DFT results

SrCu3InSe4 in Ama2 by r2SCAN → reciprocal of the direction-averaged inverse hole effective mass 0.573 m₀
Al5P2AsSb2 in I-4m2 by PBEsol → mean atomic volume 24.2 Å^3/atom
LuCuO2 in R-3m by HSE06 → calculated band-gap energy 3.86 eV
Rh3Co13 in Cmm2 by PBEsol → density of states within about 0.4 eV of the Fermi energy 1.149 states/eV per atom, spin polarization near the Fermi level -23.62 %, highest spin moment of any atom 1.670 μB
CdHgZn2S4 in I-42m by HSE06 → mean atomic volume 22.7 Å^3/atom
ReMoO6 in P4/mmm by r2SCAN → density of states within about 0.2 eV of the Fermi energy 0.160 states/eV per atom
La2GeCl2 in R-3m, +2.4% biaxial strain in the (0001) plane by r²SCAN+D3(BJ) → E(ε) − E(0) 9.376 meV/atom, ⟨σ∥⟩ (tension positive) 2.088 GPa
Cs2LiCrH6 in P-3m1 by MACE-MPA-0 (machine-learned potential) → mean atomic volume 17.0 Å^3/atom
ReFe2Al in F-43m, on the lattice of MnFe2Al by r2SCAN → density of states within about 0.2 eV of the Fermi energy 0.941 states/eV per atom, average electron speed at the Fermi level 2.717 10⁵ m/s, spin polarization near the Fermi level 21.07 %, GH 72.54 GPa, aggregate Young's modulus Y (VRH) 195.4 GPa, single-crystal elastic constant C11 250.4 GPa
XeF2 in I4/mmm, at 8 GPa by r²SCAN+D3(BJ) → lowest zone-center optical phonon frequency (negative if imaginary) 198.7 cm⁻¹
CaMgAg4Si2S8 in Amm2 by r2SCAN → density 3.745 g/cm^3, avg. NN distance rNN 2.290 Å, lattice constant a 8.133 Å, cell parameter along the b axis 8.013 Å, c-axis lattice parameter 11.00 Å, mean distance between the calcium site and the 4 closest atoms 2.713 Å
Zn4S2SeTe in Pm, -2.4% biaxial strain in the (001) plane by LDA → reciprocal of the direction-averaged inverse hole effective mass 0.278 m₀